Within N12, Ta2InSe2S2 (Cc, #9) (71% unlike-species pairs, Cc ordering) is found to have a density of states within about 0.4 eV of the Fermi energy of 0.416 states/eV per atom.
Ga2Al4N3As3 (Cm, #8) was studied in DFT-r2SCAN, where its density of states within about 0.4 eV of the Fermi energy equals 0.043 states/eV per atom.
Ru2ZnGa (I4/mmm) (on the lattice of Fe2ZnGa) was studied in HISS, where its density of states within about 0.4 eV of the Fermi energy equals 0.560 states/eV per atom.
Within DFT-PBEsol, BaMoWO6 (P-31m, #162) is found to have a density of states within about 0.4 eV of the Fermi energy of 0.536 states/eV per atom, a largest local spin magnetic moment μ_spin of 1.039 Bohr magnetons and a relative energy vs. P312 ordering of 27.94 meV/atom.
Fe7Mn3PdNi3 (P4mm, #99) was studied in rev-vdW-DF2 (remark: doubtful), where its density of states within about 0.4 eV of the Fermi energy equals 1.075 states/eV per atom, its spin polarization P close to the Fermi level equals -15.93 % and its largest local spin magnetic moment μ_spin equals 2.589 Bohr magnetons.
Within DFT-r2SCAN, AgAuGa2Te8 (P-1, #2) is found to have a density of states within about 0.4 eV of the Fermi energy of 0.412 states/eV per atom.
Within DFT-HSE06, lacunar spinel Ti4GaS8 is found to have a density of states within about 0.4 eV of the Fermi energy of 0.406 states/eV per atom.
Within r²SCAN+rVV10, Co2Cu2In2BiSb (P1) (P1 order with 50% unlike pairs) is found to have a density of states within about 0.4 eV of the Fermi energy of 0.544 states/eV per atom.
NiVO4 (P2/c) (at 6 GPa) was studied in DFT-r2SCAN, where its density of states within about 0.4 eV of the Fermi energy equals 0.282 states/eV per atom, its spin polarization P close to the Fermi level equals 84.70 % and its largest local spin magnetic moment μ_spin equals 0.880 Bohr magnetons.
Within DFT-PBEsol, Mg7NiO8 (P4/mmm, #123) is found to have a density of states within about 0.4 eV of the Fermi energy of 0.087 states/eV per atom and a largest local spin magnetic moment μ_spin of 1.354 Bohr magnetons.
Within r²SCAN+SOC, Lu8AsP3Sb4 (I4/mmm, #139) (constrained to the Sc8AsP3Sb4 lattice) is found to have a density of states within about 0.4 eV of the Fermi energy of 0.109 states/eV per atom.
ScZn4As2 (P42/mnm, #136) was studied in DFT-HSE06, where its density of states within about 0.4 eV of the Fermi energy equals 0.380 states/eV per atom.